Simulation summary

Calculations on SrPdP (I41md) with r²SCAN yield a density of states within about 0.2 eV of the Fermi level of 0.424 states/eV per atom. Calculations on MnBeZn2O4 (I-42m) with AM05 yield a theoretical band gap of 0.00 eV. With r²SCAN+rVV10, we obtain for RhCo4 (R-3m) a density of states within about 0.2 eV of the Fermi level of 0.880 states/eV per atom, a spin polarisation near the Fermi level of -67.82 % and a largest spin moment on one atom of 2.042 μB. Calculations on ordered Cs0.5Na0.5MgSb0.25As0.75 (I4mm) ((001)-plane biaxial strain: -2.4%) with HSE06 yield a theoretical band gap of 1.45 eV. With PET-OMat-S+D3(BJ) (machine-learned potential), we obtain for MgVO3 (Cmcm) a lowest optical phonon at the zone centre (negative if imaginary) of 80.54 cm⁻¹. With HSE06, we obtain for HfTaRh6 (P4/mmm) a volume of 14.6 Å³ per atom. With PBEsol, we obtain for ZnCd4S2Se3 (R3m) (-1% biaxial strain in the (0001) plane) a volume of 25.3 Å³ per atom. With r²SCAN, we obtain for RbYIn2Cl6 (R3) (remark: without LO-TO splitting) a highest zone-center phonon of 260 cm⁻¹.